DFT results

PBEsol ΔSCF on r2SCAN+rVV10 geometries gives a C atom (in a molecule with no bond to the surface; bonded to 3 H and C) of intact adsorbed SiMe3(OEt) on am-SiO$_2$ with a surface OH concentration of 4.1 per nm² (coverage 0.69 per nm²) (remark: not checked against measurements; one small patch, and a learned potential made the glass; the surface is metastable, as it has a lower form) a core-level C 1s binding-energy shift (relative to C bonded to 3 H and C in gaseous SiMe3(OEt)) of -0.27 eV.